DFT results

GeReO4 (space group Cmmm, no. 65)
functional: HSE06 hybrid DFT
calculated E_gap: 1.91 eV

Y3In5S12 (space group P2/c, no. 13)
functional: HSE06 hybrid DFT
calculated E_gap: 1.19 eV

GeS4 (space group P21)
functional: r²SCAN+rVV10
calculated E_gap: 2.59 eV

PbPaTe (space group I4/mmm)
functional: HSE06 hybrid DFT
calculated E_gap: 0.00 eV